low-density a-InGaZnO$_{4}$ model with ρ = 5.24 g·cm⁻³, O atom (neighbours Ga at 1.91 Å (which has 4 O), In at 2.18 Å (5 O), In at 2.22 Å (6 O), In at 2.23 Å (6 O)), defect-free, quenched sample 8 / r²SCAN (remark: not checked against measurements; a learned potential made the glass) / initial-state O 1s binding-energy shift (relative to its element's mean in the defect-free film): 0.54 eV